Computed values

amorphous Si3N4 bearing 4.3 NH2 groups and 4.3 NH groups per square nanometer, C atom (in a molecule with no bond to the surface; bonded to 2 O and C) of intact adsorbed acetic acid, coverage 0.86 per nm² by HSE06 ΔSCF on r2SCAN+rVV10 geometries (remark: its lab check passed, but had no case like this; one small patch, and a learned potential made the glass; the surface is metastable, as it has a lower form; less sure, as electrons probably drifted into a level that the hole pulls down) -> EB(C 1s) (adsorbate-free surface E_vac = 0, calibrated to one experimental line) 293.19 eV
fivefold-coordinated site on ScF3(100), ligand transfer F* + HI → I* + HF, which hands I to a top Sc atom (originally bonded to 5 F), 1.62 nm² cell by HSE06-D3(BJ)//r2SCAN+rVV10 (remark: r2SCAN+rVV10 missed its lab check on barriers; a barrierless path may exist; a higher saddle may lie on the way; the saddle covers only a later part of the step; the saddle covers only part of the step; the saddle may be that of another motion) -> reverse activation energy from the adsorbed products 0.08 eV
isolated Rh atom dissolved in a-SiOC (9% C, no H), charge +1, Fermi level at mid-gap, mean over cells' lowest sites by DD-PBE0 on r2SCAN geometries (remark: not checked against measurements; the glass is a bond-switching model; this method may prefer other sites) -> E_sol vs. isolated Rh atom -1.39 eV
monoclinic HfO2 (P21/c), Zr on Hf's site next to interstitial N, charge +2, spin 1/2, about C1 symmetry, nucleus: Hf with 7 O at 2.02 to 2.24 Å and 1 N at 2.59 Å, 2.59 Å from the atom with the most spin by DD-PBE0 on HSE06 geometries -> spin-up minus spin-down electron count in the atom's Voronoi cell 0.001 electrons
gallium-doped cubic-phase ZnS (F-43m) (Ga on 3.12% of Zn sites, 8.0×10²⁰ Ga atoms per cm³), periodic array of neutral dopants, at the undoped r2SCAN lattice, no spin-orbit coupling by TASK on r2SCAN geometries (remark: not checked against measurements) -> computed mean energy of the minority-spin Ga s level in the gap (above the valence band edge) 3.81 eV, computed bottom of the minority-spin Ga s level in the gap (above the valence band edge) 3.58 eV, computed top of the minority-spin Ga s level in the gap (above the valence band edge) 3.86 eV, filling of the minority-spin Ga s level in the gap 0.0 %, share on Ga of the minority-spin Ga s level in the gap 43 %
amorphous 3:2:1 indium-gallium-zinc oxide, O atom (neighbours Ga at 1.93 Å (which has 4 O), In at 2.04 Å (4 O), In at 2.20 Å (5 O), In at 2.50 Å (5 O); 2.03 Å from the defect) at an O vacancy (charge +2; the missing O was bonded to 1 In, 1 Ga and 1 Zn; nearest metals Ga at 2.1 Å, Zn at 2.1 Å, In at 2.2 Å, Ga at 3.1 Å and Ga at 3.3 Å) by HSE06 ΔSCF on r2SCAN geometries (remark: not checked against measurements; a learned potential made the glass; without the cell's charged background, about 0.2 eV higher per unit of positive charge) -> O 1s core-level shift (CLS) from the mean O binding energy in the pristine film 1.08 eV
Cl-covered Ge(110), reaction AsH3(g) + Cl* → AsH2* + HCl(g) (exchange with a surface group; the two bonds swap partners) at a surface Ge atom, 1.36 nm² cell by transition-state theory on ωB97M-V//r2SCAN+rVV10 (remark: not checked against measurements; includes the strain of a crowded layer) -> lg(r/s⁻¹) per free surface site, gas → TS, 1 Torr, 300 °C -16.7, lg(r/s⁻¹) per free surface site, gas → TS, 1 Torr, 400 °C -13.9, lg(r/s⁻¹) per free surface site, gas → TS, 1 Torr, 500 °C -11.9, log10 of the rate constant in s⁻¹ from the adsorbed state at 300 °C -9.2, log10 of the rate constant in s⁻¹ from the adsorbed state at 400 °C -6.2
thermal ALD of Ir on Ir(100) from IrCp(CO)2, then O3, then H2, doses: 10 Pa for 2 s then 100 Pa for 10 s then 100 Pa for 10 s, with 5 s purges by a mean-field microkinetic model on r2SCAN+rVV10//rev-vdW-DF2 (worse than guessing on published processes) (remark: this model missed its lab check; the precursor already loosens a ligand as it lands; the model has no sink for the precursor's carbon, so any that stays limits growth) -> ALD window start temperature (temperature scan 50 to 400 °C) 75 °C
CHC(O)O adsorbed on Pt(111) by rev-vdW-DF2 -> d(C_ads–Pt_surf), shortest 2.06 Å, d(O_ads–Pt_surf), shortest 2.03 Å, intramolecular C–H bond length of the adsorbed species 1.10 Å, d(C–C) in the adsorbate 1.51 Å, max. C-O bond length (adsorbate) 1.32 Å
clean AlN(10-10), C atom (in C4H10Al; bonded to 2 H, C and Al) of reacted AlEt3 (split into C4H10Al (on Al and N) and C2H5 (on Al)), coverage 1.08 per nm² by PBEsol ΔSCF on r2SCAN+rVV10 geometries (remark: its lab check passed, but had no case like this; other products may be lower) -> EB(C 1s) (adsorbate-free surface E_vac = 0, calibrated to one experimental line) 289.14 eV
adsorbate-free Al(111), surface Al atom (bonded to 9 Al, and to B of the adsorbate; level with the adsorbate-free surface's top heavy atom; one of 2 alike) beside the adsorbed product of the step BH3 → BH2* + H*, coverage 0.91 per nm² by PBEsol ΔSCF on r2SCAN+rVV10 geometries (remark: its lab check passed, but had no case like this; the product may have lower forms) -> Al 2p3/2 core-level binding energy (CLBE, Fermi-level reference, aligned to one measured peak) 72.87 eV, ΔBE(Al 2p3/2) vs. the substrate peak 0.22 eV
aqueous cleavage of the Si-Si bond of SiH(OH)-SiH2 in the ring SiH(OH)(SiH2)5 (a cluster model of amorphous silicon) by F⁻, 3 further explicit waters, etchant at 1 mol/L, associative path by ωB97M-V/SMD//B3LYP-D4 (remark: this method missed its lab check) -> free energy of the pre-reaction complex with respect to the isolated reactants at 25 °C 18.0 kJ mol⁻¹, ΔG‡(TS1) vs. separated reactants (Si–F formation, 25 °C) 36.9 kJ mol⁻¹, free energy of intermediate 1 (adduct) at 25 °C with respect to the separated reactants 30.5 kJ mol⁻¹, ΔG(separated reactants → Int2) at 25 °C, with the bond cleaved and a new substituent on the central atom 35.7 kJ mol⁻¹, G(TS3, H transfer) − G(isolated reactants) at 25 °C 39.4 kJ mol⁻¹, Gibbs energy ΔG of the post-reactive complex relative to the reactants at infinite separation (25 °C) -55.7 kJ mol⁻¹
MoP (P-6m2), Ge on Mo's site by RPBE on r2SCAN geometries (remark: not checked against measurements) -> solution energy of Ge relative to bulk Ge and bulk Mo 3.84 eV
bare TiN(100), ordered monolayer of the carboxylic acid C19H38O2 (R-COOH → RCOO* + ½ H2, R = octadecyl), 3.2 molecules per nm², 2 per cell by rev-vdW-DF2 -> gauche defect count of the molecular tails 0 per cell, average number of bonds to the surface 2 per molecule, average O–Ti bond length (molecule–surface) 2.09 Å
Os(CO)4Cl2(s), molecular crystal, space group C2/c, 2 formula units per primitive cell by rev-vdW-DF2 -> ρ 3.126 g/cm³, unique-axis lattice constant 10.296 Å, lowest optical phonon frequency ω_opt(Γ) 26 1/cm
niobium diboride (P6/mmm, no. 191), Pd hopping between interstitial positions by r²SCAN (remark: not checked against measurements; the ideal crystal is unstable in this method) -> activation energy for migration within the (001) plane 3.69 eV, upper limit on the migration energy for diffusion in all three dimensions 3.78 eV, formation energy of the highest transition state for Pd migration, referenced to bulk Pd 10.48 eV, energy cost of the true interstitial over the most stable form, where it replaces a host atom on its site 3.57 eV, migration barrier for purely interstitial diffusion, without occupying a host lattice site 0.13 eV